[GGA-PBEsol] Pca2₁ ZrO₂ with Mg on 3.12% and Ta on 6.25% of the cation sites, mechanically free, single Zr₂₉Ta₂MgO₆₄ SQS, monodomain, long axis as 1, polarization as 3, sign of P taken from the fluorite reference (remark: not checked against measurements): elastic constant C44 = 80 GPa, elastic constant C55 = 81 GPa, elastic constant C66 = 117 GPa
[r2SCAN+rVV10] polar orthorhombic (Pca21) ZrO₂, (001)-oriented film, ε = 0% (biaxial), monodomain, x1 along the long cell axis, x3 along P referenced to fluorite (remark: not checked against measurements): elastic constant C44 = 88 GPa, elastic constant C55 = 90 GPa, elastic constant C66 = 127 GPa
[LDA] Pca2₁ Hf₀.₅Zr₀.₅O₂ with Y on 6.25% and Ta on 6.25% of the cation sites, mechanically free, single Hf₁₄Zr₁₄Y₂Ta₂O₆₄ SQS, monodomain, long axis as 1, polarization as 3, sign of P taken from the fluorite reference (remark: not checked against measurements): elastic constant C44 = 89 GPa, elastic constant C55 = 95 GPa, elastic constant C66 = 134 GPa
[GGA-PBEsol] Pca2₁ HfO₂ with Y on 12.5% and Nb on 12.5% of the cation sites, mechanically free, single Hf₂₄Y₄Nb₄O₆₄ SQS, monodomain, long axis as 1, polarization as 3, sign of P taken from the fluorite reference (remark: not checked against measurements): elastic constant C44 = 84 GPa, elastic constant C55 = 82 GPa, elastic constant C66 = 122 GPa
[HSE06] polar orthorhombic Hf₀.₅Zr₀.₅O₂ whose cation sites are 6.25% La and 3.12% Ge, with 1.56% of the O sites vacant to compensate, mechanically free, single Zr₁₅Hf₁₄La₂GeO₆₃ SQS, monodomain, long axis as 1, polarization as 3, sign of P taken from the fluorite reference (remark: not checked against measurements): elastic constant C44 = 80 GPa, elastic constant C55 = 63 GPa, elastic constant C66 = 101 GPa
[r²SCAN] Hf₀.₅Zr₀.₅O₂ (polar orthorhombic Pca2₁) doped with Be on 3.12% of the cation sublattice and charge-balanced by vacancies on 1.56% of O sites, mechanically free, single Zr₁₆Hf₁₅BeO₆₃ SQS, monodomain, long axis as 1, polarization as 3, sign of P taken from the fluorite reference (remark: not checked against measurements): elastic constant C44 = 85 GPa, elastic constant C55 = 76 GPa, elastic constant C66 = 113 GPa
[r2SCAN+rVV10] polar orthorhombic (Pca21) Hf₀.₅Zr₀.₅O₂, ε_biax = -1%, (011) film, one Hf₁₆Zr₁₆O₆₄ SQS, monodomain, axes: 1 long, 3 along P (P = 0 in fluorite) (remark: not checked against measurements): elastic constant C44 = 94 GPa, elastic constant C55 = 101 GPa, elastic constant C66 = 141 GPa
[r2SCAN+rVV10] polar orthorhombic (Pca21) Hf0.75Zr0.25O2 with La on 6.25% of the cation sites and compensating vacancies on 1.56% of the O sites, stress-free, one quasi-random Hf23Zr7La2O63 cell, single domain, axis 1 the long one and 3 along the polarization as counted from fluorite (remark: not checked against measurements): elastic constant C44 = 90 GPa, elastic constant C55 = 84 GPa, elastic constant C66 = 117 GPa
[r²SCAN] polar orthorhombic (Pca21) ZrO2 with uncompensated vacancies on 1.56% of the O sites, (111) film at +2% biaxial strain, Zr32O63 cell, single domain, axis 1 the long one and 3 along the polarization as counted from fluorite (remark: not checked against measurements): elastic constant C44 = 79 GPa, elastic constant C55 = 60 GPa, elastic constant C66 = 101 GPa
[HSE06] polar orthorhombic (Pca2_1) ZrO₂, Ge on 6.25% of cation sites, dopants filling adjacent cation planes in turn, planes normal to the polar phase's c axis, zero stress, Zr₃₀Ge₂O₆₄ supercell, single domain, axis 1 ∥ long axis, axis 3 ∥ P (fluorite reference) (remark: not checked against measurements): elastic constant C44 = 73 GPa, elastic constant C55 = 37 GPa, elastic constant C66 = 85 GPa
[LDA] polar orthorhombic (Pca21) HfO2 with La on 6.25% of the cation sites and compensating vacancies on 1.56% of the O sites, (111) film at -3% biaxial strain, one quasi-random Hf30La2O63 cell, single domain, axis 1 the long one and 3 along the polarization as counted from fluorite (remark: not checked against measurements): elastic constant C44 = 85 GPa, elastic constant C55 = 82 GPa, elastic constant C66 = 120 GPa
[r2SCAN+rVV10] HfO₂ (polar orthorhombic Pca2₁) doped with Sc on 6.25% of the cation sublattice and charge-balanced by vacancies on 1.56% of O sites, ε_biax = -2%, (111) film, one Hf₃₀Sc₂O₆₃ SQS, monodomain, axes: 1 long, 3 along P (P = 0 in fluorite) (remark: not checked against measurements): elastic constant C44 = 95 GPa, elastic constant C55 = 100 GPa, elastic constant C66 = 138 GPa
[HSE06] ZrO₂ (polar orthorhombic Pca2₁) doped with Dy on 6.25% of the cation sublattice and charge-balanced by vacancies on 1.56% of O sites, mechanically free, single Zr₃₀Dy₂O₆₃ SQS, monodomain, long axis as 1, polarization as 3, sign of P taken from the fluorite reference (remark: not checked against measurements): elastic constant C44 = 83 GPa, elastic constant C55 = 70 GPa, elastic constant C66 = 106 GPa
[r²SCAN] HfO₂ (polar orthorhombic Pca2₁) doped with Mg on 3.12% of the cation sublattice and charge-balanced by vacancies on 1.56% of O sites, ε_biax = -2%, (111) film, one Hf₃₁MgO₆₃ SQS, monodomain, axes: 1 long, 3 along P (P = 0 in fluorite) (remark: not checked against measurements): elastic constant C44 = 93 GPa, elastic constant C55 = 94 GPa, elastic constant C66 = 133 GPa
[HSE06] polar orthorhombic (Pca21) ZrO2 with Si on 6.25% of the cation sites and uncompensated vacancies on 3.12% of the O sites, stress-free, one quasi-random Zr30Si2O62 cell, single domain, axis 1 the long one and 3 along the polarization as counted from fluorite (remark: not checked against measurements): elastic constant C44 = 78 GPa, elastic constant C55 = 46 GPa, elastic constant C66 = 89 GPa
[HSE06] Pca2₁ ZrO₂ with Sr on 3.12% and Ta on 6.25% of the cation sites, mechanically free, single Zr₂₉Ta₂SrO₆₄ SQS, monodomain, long axis as 1, polarization as 3, sign of P taken from the fluorite reference (remark: not checked against measurements): elastic constant C44 = 87 GPa, elastic constant C55 = 79 GPa, elastic constant C66 = 117 GPa
[HSE06] polar orthorhombic (Pca21) ZrO2 with La on 3.12% of the cation sites and F on 1.56% of the anion sites, stress-free, one quasi-random Zr31LaO63F cell, single domain, axis 1 the long one and 3 along the polarization as counted from fluorite (remark: not checked against measurements): elastic constant C44 = 87 GPa, elastic constant C55 = 77 GPa, elastic constant C66 = 115 GPa
[LDA] ZrO₂ (polar orthorhombic Pca2₁) doped with Gd on 6.25% of the cation sublattice and charge-balanced by vacancies on 1.56% of O sites, ε_biax = -2%, (001) film, one Zr₃₀Gd₂O₆₃ SQS, monodomain, axes: 1 long, 3 along P (P = 0 in fluorite) (remark: not checked against measurements; the polar phase is strongly distorted): elastic constant C44 = 60 GPa, elastic constant C55 = 71 GPa, elastic constant C66 = 104 GPa
[LDA] polar Pca2₁ phase of HfO₂ with 3.12 cat.% La and F on 1.56% of anion sites, mechanically free, single Hf₃₁LaO₆₃F SQS, monodomain, long axis as 1, polarization as 3, sign of P taken from the fluorite reference (remark: not checked against measurements): elastic constant C44 = 93 GPa, elastic constant C55 = 98 GPa, elastic constant C66 = 137 GPa
[r2SCAN+rVV10] polar orthorhombic (Pca21) Hf₀.₅Zr₀.₅O₂ with Ce on 6.25% of the cation sites, ε_biax = +3%, (111) film, one Hf₁₅Zr₁₅Ce₂O₆₄ SQS, monodomain, axes: 1 long, 3 along P (P = 0 in fluorite) (remark: not checked against measurements): elastic constant C44 = 76 GPa, elastic constant C55 = 44 GPa, elastic constant C66 = 90 GPa
[GGA-PBEsol] Hf₀.₅Zr₀.₅O₂ (polar orthorhombic Pca2₁) doped with Gd on 6.25% of the cation sublattice and charge-balanced by vacancies on 1.56% of O sites, ε_biax = +1%, (001) film, one Hf₁₅Zr₁₅Gd₂O₆₃ SQS, monodomain, axes: 1 long, 3 along P (P = 0 in fluorite) (remark: not checked against measurements): elastic constant C44 = 79 GPa, elastic constant C55 = 69 GPa, elastic constant C66 = 102 GPa
[r²SCAN] Hf₀.₅Zr₀.₅O₂ (polar orthorhombic Pca2₁) doped with Sr on 3.12% of the cation sublattice and charge-balanced by vacancies on 1.56% of O sites, ε_biax = -1%, (001) film, one Zr₁₆Hf₁₅SrO₆₃ SQS, monodomain, axes: 1 long, 3 along P (P = 0 in fluorite) (remark: not checked against measurements): elastic constant C44 = 90 GPa, elastic constant C55 = 87 GPa, elastic constant C66 = 124 GPa
[HSE06] polar orthorhombic (Pca21) ZrO2 with Sn on 6.25% of the cation sites and uncompensated vacancies on 1.56% of the O sites, stress-free, one quasi-random Zr30Sn2O63 cell, single domain, axis 1 the long one and 3 along the polarization as counted from fluorite (remark: not checked against measurements): elastic constant C44 = 83 GPa, elastic constant C55 = 69 GPa, elastic constant C66 = 107 GPa
[r²SCAN] polar orthorhombic (Pca21) HfO2 with Sr on 6.25% of the cation sites and compensating vacancies on 3.12% of the O sites, with the dopants filling adjacent cation planes in turn, normal to the polar phase's b axis, stress-free, Hf30Sr2O62 cell, single domain, axis 1 the long one and 3 along the polarization as counted from fluorite (remark: not checked against measurements): elastic constant C44 = 88 GPa, elastic constant C55 = 69 GPa, elastic constant C66 = 108 GPa